CaLa2Ga6 (#191) was studied in r²SCAN, where its colour CIELAB (L*) equals 72, its colour CIELAB (a*) equals 2, its colour CIELAB (b*) equals -2 and its colour CIELAB (C*) equals 3.
Within r²SCAN, TbCo9Si4 (#140) is found to have a colour CIELAB (L*) of 78, a colour CIELAB (a*) of 2, a colour CIELAB (b*) of 3 and a colour CIELAB (C*) of 4.